Calculated properties

Within DFT-r2SCAN, Cu diffusion by exchange with a vacancy in TiSi in Pnma (substituting for Si, with an Si vacancy partner, cell setting b < c < a) (remark: this method missed its lab check; an upper bound) is found to have an activation energy of diffusion at a fixed vacancy concentration of 3.00 eV. Within r2SCAN+rVV10 with HSE06 band edges, an Ir_Mo center in 2H-MoSe2 in P63/mmc (chemical potentials referenced to the elemental phases) (remark: a lower state may be missing; not checked against measurements) is found to have a midgap formation energy of 3.40 eV and a defect charge state q (EF at midgap) of 0.00 e. An In atom (bonded to 5 O; to 6 O without the defect; 2.62 Å from the defect) at an O vacancy with one H 2.6 Å away (charge -1; as H on metal; the missing O was bonded to 4 In; the metals nearest to the vacant site are In at 1.8 Å, In at 2.1 Å, In at 2.3 Å, In at 3.0 Å and In at 3.9 Å) in amorphous In2O3 was studied in DFT-r2SCAN (remark: such values missed their lab check, which had only other elements; a learned potential made the glass; it may ionize in a larger cell; metals trap two of the electrons, and in HSE06 such forms are almost never as stable as charge +1), where its ¹¹⁵In NMR quadrupolar coupling parameter C_Q equals 292 MHz and its EFG tensor asymmetry equals 0.67. Interstitial Ti in MgZnSe2 in P-4m2 (an ordered alloy, with the pure elements as reservoirs) was studied in DFT-HSE06 (remark: a lower state may be missing; a hybrid suits this metal reservoir poorly; not checked against measurements), where its midgap formation energy equals 0.54 eV, its defect charge state q (EF at midgap) equals 2 e, its charge-state +4 formation energy (EF at the VB maximum) equals -2.72 eV, its charge-state +3 formation energy (EF at the VB maximum) equals -2.69 eV, its charge-state +2 formation energy (EF at the VB maximum) equals -2.40 eV and its charge-state +1 formation energy (EF at the VB maximum) equals -0.51 eV. Within RPBE//r2SCAN+rVV10, the reaction N-SiH2(NHtBu)* + NH2 → N-SiH(NH2)(NHtBu)* + H (ligand's substitution by a radical; following N-H* + SiH2(NHtBu)2 → N-SiH2(NHtBu)* + tBuNH2; the grafted Si is bonded to one NH of the surface) on β-phase Si3N4(0001) with surface group densities of 6.0 nm⁻² (NH2) and 6.0 nm⁻² (NH) (lateral cell area of 1.50 nm²) (remark: not checked against measurements) is found to have a reaction energy after desorption of the gaseous product, relative to the separated reactants of -0.37 eV. Within G0W0@ωB97X-D3(BJ)//ωB97X-D3(BJ), gaseous Te(NMe2)2 (name: bis(dimethylamido)tellurium) (remark: not checked against measurements) is found to have an ionisation energy of occupied level 14, counted from the highest, degenerate levels grouped of 18.3 eV, an ionisation energy of occupied level 15, counted from the highest, degenerate levels grouped of 20.1 eV, an ionisation energy of occupied level 16, counted from the highest, degenerate levels grouped of 21.3 eV, an ionisation energy of occupied level 17, counted from the highest, degenerate levels grouped of 22.9 eV and an ionisation energy of occupied level 18, counted from the highest, degenerate levels grouped of 27.6 eV. The reaction Sn-O + CH3OH → Sn-OCH3 + H-O of one molecule with one Sn-O bond in vitreous SnO2 (at one 2.09 Å Sn–O bond chosen for a low-energy product, with the attacked Sn bonded to 6 O and the leaving O bonded to 3 Sn at 106° and 124° to the bond, in the product) was studied in r2SCAN+rVV10 (remark: a learned potential made the glass; other bonds change too), where its interatomic distance from the attacked Sn center to the leaving-group O equals 3.42 Å, its distance between the attacked Sn and the O of the molecule equals 2.10 Å, its internuclear distance r from the transferred H to the O of the attacking molecule equals 3.08 Å and its r(leaving O···transferred H) equals 1.09 Å. Within r2SCAN molecular dynamics, the Mo primary knock-on atom (PKA) in MoS2 (2H polytype, 6-fold S-coordinated, 150-atom supercell at 0 K, r2SCAN+rVV10 lattice constants, recoil along [0.69 0.31 -1 -0.51], 31° from the nearest bond direction, impact parameter 1.2 Å to the S atom 2.1 Å ahead, single trajectory at a 22.6 eV recoil) is found to have a kinetic energy of the primary knock-on atom at 67.83 fs of 3.93 eV, a kinetic energy of the primary knock-on atom at 101.31 fs of 2.72 eV, a kinetic energy of the primary knock-on atom at 152.15 fs of 0.27 eV, a kinetic energy of the primary knock-on atom at 228.12 fs of 0.79 eV, a kinetic energy of the primary knock-on atom at 339.46 fs of 0.30 eV and a kinetic energy of the primary knock-on atom at 509.32 fs of 0.20 eV.